Computed values

formula, space group, method, ΔE relative to P2/c [meV/atom]
fergusonite YTaO4, "C2/c, No. 15", SevenNet-l3i5+D3(BJ) (machine-learned potential), 2.78